Calculated properties

r2SCAN+U predicts that Ba₂V₃F₁₂ (space group No. 2) has an effective mass mn* for electrons 2° away from [11̄1] of 12 mₑ.

r2SCAN+rVV10 gives Mo(PO4)2 (space group P-3m1) a density of states effective mass for electrons of 0.97 mₑ, a NC (300 K) of 2.4e+19 cm^-3, an energy separation to the next conduction band of 0.30 eV, a mh of 8.8 mₑ, a density-of-states mass md* for holes of 23 mₑ and a hole effective density of states (Nv) at 300 K of 2.7e+21 cm^-3.

r²SCAN gives LaNiRhIn₂ (space group No. 129) an E_form of -0.52 eV/atom.

r2SCAN shifted to the HSE06 gap predicts that MgCuP (space group No. 216) has a linear absorption coefficient (direct transitions, 589 nm) of 2.9 per μm and a theoretical maximum power conversion efficiency of a 0.5 μm thick solar cell from direct absorption of 21.3 %.

r²SCAN gives Cs₂Au₂Si (space group No. 15) a minimum gold–silicon bond distance d_min of 2.47 Å and a minimum cesium–gold bond distance d_min of 3.62 Å.

r²SCAN gives Sc₂ZnP (space group No. 38) a N(EF) of 0.59 per eV per atom.

r²SCAN predicts that Co₂Ni₉Zn (space group No. 123) has an interband ε2 at 0.5 eV of 52, an interband ε2 at 0.75 eV of 55, an interband ε2 at 1 eV of 57, an interband ε2 at 1.25 eV of 38, an interband ε2 at 1.5 eV of 30 and an interband ε2 at 2 eV of 23.

r2SCAN+rVV10 predicts that C16H14Ag2CuN6 (space group C2/c) has an average volume of copper atoms by Bader partitioning of 10.3 Å³, an average volume of silver atoms by Bader partitioning of 24.4 Å³, an average volume of carbon atoms by Bader partitioning of 11.1 Å³, an average volume of nitrogen atoms by Bader partitioning of 17.2 Å³ and an average volume of hydrogen atoms by Bader partitioning of 6.5 Å³.

r²SCAN predicts that Na₃Ba(O₂)₄ (space group No. 139) has a free-carrier plasma frequency of 1.51 eV, a Fermi-surface rms average of vF of 1.57 ×10⁵ m/s, an electrical resistivity times electron MFP of 36.4 ×10⁻¹⁶ Ω m², a lowest plasma frequency ωp of 0.88 eV, an ωp,max of 1.75 eV and a resistivity–mean free path product along the best axis of 28.4 ×10⁻¹⁶ Ω m².

r²SCAN predicts that Sr₈Si₁₁ (space group No. 44) has a dNN(Si–Si) of 2.35 Å and a minimum strontium–silicon bond distance d_min of 3.21 Å.

r²SCAN gives SrCuGa2 (space group Cmcm) (remark: metallic, and in good metals electrons carry most of the heat) a bulk/shear modulus ratio of 1.90, a longitudinal sound velocity vL of 4.08 km/s, a transverse wave speed cT of 2.27 km/s, an average elastic wave velocity vm of 2.53 km/s, a Debye temperature TD of 273 K and a theoretical minimum κL of 0.63 W/mK.

r²SCAN gives CuBe2 (space group Fd-3m) an interband ε2 at 0.5 eV of 40, an interband ε2 at 0.75 eV of 31, an interband ε2 at 1 eV of 24, an interband ε2 at 1.25 eV of 19, an interband ε2 at 1.5 eV of 17 and an interband ε2 at 2 eV of 12.

r²SCAN predicts that the 121Sb Mössbauer spectrum of FeCuSb₆ (space group No. 12) has an average isomer shift relative to InSb of -1.26 mm/s.

r²SCAN predicts that Zn₇Ga₃ (space group No. 12) has a stiffness coefficient c11 of 68.4 GPa, a stiffness coefficient c12 of 59.5 GPa, a stiffness coefficient c13 of 57.0 GPa, a stiffness coefficient c22 of 102 GPa, a stiffness coefficient c23 of 38.8 GPa and a stiffness coefficient c33 of 231 GPa.

r2SCAN+rVV10 gives Ba₆Pt₂NBr₃ (space group No. 12) a number of electrons in occupied 4p states per Br atom of 5.7 and an occupied Br 4p band centre relative to EF of -5.57 eV.

r²SCAN gives Ir₄ZnAl₃ (space group No. 47) an avg. Bader charge (Ir) of -1.87 e, an avg. Bader charge (Zn) of 0.63 e and an avg. Bader charge (Al) of 2.28 e.